Calculated properties

An Al-on-N antisite (Al_N) in AlN (spin magnetic moments of 3 and 2 μB in charge states +1 and 0, respectively) was studied in r2SCAN (remark: such values missed their lab check), where its emission width at 0 K (hole capture at charge 0) equals 0.48 eV.
Al on Hf's site next to W on Hf's site in monoclinic HfO2 (space group P21/c) (charge -2, spin 3/2, about C1 symmetry, nucleus: O with 2 Hf at 2.04 to 2.13 Å and 1 W at 2.16 Å, 2.16 Å from the atom with the most spin) was studied in HSE06, where its net p spin on the atom (in its PAW sphere) equals 0.005 electrons.
An N atom (in a molecule with no bond to the surface; bonded to 2 C and Ta; N-C 1.45 Å, N-Ta 1.98 Å) of intact adsorbed Ta(NMe2)5 on hydroxylated α-Al2O3(0001) (15.3 bridging OH/nm²) (surface concentration Γ = 0.73 nm⁻²) was studied in PBEsol ΔSCF on r2SCAN+rVV10 geometries (remark: not checked against measurements), where its core-level N 1s binding-energy shift (relative to N bonded to 2 C and Ta in gaseous Ta(NMe2)5, 1.45, 1.45 and 1.98 Å from its heavy neighbours) equals -0.61 eV.
Within harmonic transition-state theory on RPBE//rev-vdW-DF2, Nb(CH3)3Cl2(ads) → Nb(CH3)2Cl2(ads) + CH3(ads) on NbSi2(10-12) (Si termination, Si precoverage 13.7 nm⁻²) (lateral cell area: 1.53 nm²) (remark: the layer has a lower arrangement that the search missed; the barrier may be too high, as the path starts above the reactants' lowest state; may be too fast, as any rise to the separated fragments isn't counted) is found to have a log10 of the reaction probability per collision from the gas (300 °C) of -19.0.
Within ωB97M-V/SMD//B3LYP-D4, the Si-O bond-breaking step in the wet etch of SiF3-OSn(OH)3 (cluster model of Sn silicate) by aqueous F⁻ (3 additional explicit H₂O, etchant at 1 mol L⁻¹, associative reaction path) (remark: this method missed its lab check; includes the metal's uptake of water; the metal may hold too few waters; forms with a further bridge, which can be much lower, were left out) is found to have a Gibbs energy of the third intermediate relative to the separated reactants (adduct, 25 °C) of -74.9 kJ/mol, a Gibbs energy of the fourth intermediate relative to the separated reactants (adduct, 25 °C) of -73.0 kJ/mol, a Gibbs energy of the fifth transition state relative to the separated reactants (Si-O breaks, 25 °C) of -44.5 kJ/mol and a Gibbs energy of the product complex relative to the separated reactants (25 °C) of -56.3 kJ/mol.
Within r2SCAN on HSE06 geometries, Ge-site Cr (Cr_Ge) in rutile GeO2 (charge -1, spin 3/2, about D2h symmetry, nucleus: Cr with 6 O at 1.94 to 1.97 Å, part of the defect and with the most spin) (remark: transition-metal guests' couplings missed their lab check; the orbital term is left out, and may be large; in a test radical the isotropic part was over 25% off the all-electron value) is found to have an isotropic ⁵³Cr hyperfine coupling a of 27.7 MHz and an axial ⁵³Cr hyperfine coupling b (A∥ = a + 2b) of 0.85 MHz.
Within r2SCAN, Mo-segregated Cu(111)/Ru(0001) coincidence interface (lowest-energy site, 1 solute atom per 0.72 nm², 13:12 coincidence of surface unit cells, 16.1° in-plane rotation, Ru strained by -2.7% and -2.7%) (remark: an idealized interface, with no sites tried inside the Ru) is found to have a shortest Mo-Ru distance from the solute of 2.43 Å, a shortest Mo-Cu distance from the solute of 2.51 Å, a Bader charge of the Mo solute of 0.67 e, a Hirshfeld magnetic moment of the Mo solute of 0.00 μB and a Voronoi volume of the Mo solute of 12.7 Å³.
Within r2SCAN+rVV10 on r2SCAN geometries, the recoil ejection of OH from the surface of Si0.5Ge0.5(100)-(2 × 1) with singly H-capped dimer atoms and 13.1 × 10¹⁴ cm⁻² of added O (OH launched as a whole along the outward normal, its O having 1 bond to surface Si and lying 0.26 Å below the outermost atom, 1.22 nm² surface cell, T = 0 K) (remark: not checked against measurements) is found to have a frozen-atom removal energy (to take neutral OH far away with every atom frozen) of 5.89 eV.
Within ωB97M-V/C-PCM//B3LYP-D4, the aqueous cleavage of the Zr-O bond of ZrF3-OZr(OH)3 (a cluster model of ZrO2) by water (3 further explicit waters, in pure water, hydrolysis) (remark: this method missed its lab check; the change with temperature is unreliable; the metal has fewer neighbors than in many solids, so may react far more easily than its film; the metal may hold too few waters; ωB97M-V's barriers on metals are below measured ones; forms with a further bridge, which can be much lower, were left out) is found to have a log10 of the Eyring rate per bond in s⁻¹ (80 °C, in pure water) of 3.8 and a log10 of the Eyring rate per bond in s⁻¹ (160 °C, in pure water) of 5.5.
A C atom (bonded to 3 H and N; one of 4 alike) of intact adsorbed Mo(NtBu)2(NMe2)2 on amorphous SiO2 with 4.1 F atoms/nm² (surface concentration Γ = 0.69 nm⁻²) was studied in r2SCAN ΔSCF on r2SCAN+rVV10 geometries (remark: its lab check passed, but had no case like this; one small patch, and a learned potential made the glass; the surface is metastable, as it has a lower form), where its core-level C 1s binding energy (from the vacuum level of the adsorbate-free surface, calibrated to one measured line) equals 291.27 eV.
the reaction Al(N(CH3)2)3* → Al(N(CH3)2)2* + N(CH3)2* on Al/Ni-terminated NiAl(110) precovered with 3.0 (Cp) per nm² (lateral cell area: 1.64 nm²) was studied in r2SCAN+rVV10//rev-vdW-DF2 (remark: the same calculation in rev-vdW-DF2 missed its lab check on clean surfaces' barriers; the layer rearranges into a higher form than its reference, and a lower one may exist; it binds differently on the clean surface), where its energy of the transition state less that on the clean surface, both relative to the gas equals 2.63 eV.
a slab model of the tetragonal Hf0.5Zr0.5O2 (100) surface (P42/nmc, free-standing, 8 cation layers) (Miller indices for a 3.6 × 3.6 × 5.2 Å cell, alternating Hf and Zr planes, 1 × (3 O → 2 N) per face per 37 Å² cell) was studied in LDA on r2SCAN+rVV10 geometries (remark: not checked against measurements; it may have no barrier to the lower form; only metastable), where its surface energy (mean of both faces, relative to the crystal and free NH3 and H2O at 0 K) equals 3.7 J/m2, its energy relative to the bulk monoclinic (P21/c) phase and free NH3 and H2O at 0 K equals 1144.6 meV per cation and its magnitude of the difference between its faces' vacuum levels equals 0.26 eV.